Computed values

antiperovskite Ca$_3$SnO [Pm$\bar{3}$m], XPS O 1s signal; hybrid DFT (HSE06); core-level binding energy referenced to the VBM: 529.64 eV
ZrSn(PO4)2 [C2/m], Zr 3d core level, reference: zirconium, in space group 194; DFT (r2SCAN); core-level binding energy referenced to the VBM: 180.97 eV; core-level ΔE$_b$: 2.17 eV; core-level shift in the initial-state approximation: -0.20 eV; final-state contribution to the core-level shift: 2.37 eV
ordered Cd$_{0.75}$Zn$_{0.25}$Se [P$\bar{4}$3m], XPS Se 3d5/2 signal; hybrid DFT (HSE06); core-level binding energy referenced to the VBM: 52.32 eV
SrGaO(BO$_3$) [Pccn], XPS Ga 2p3/2 signal; hybrid DFT (HSE06); core-level binding energy referenced to the VBM: 1111.97 eV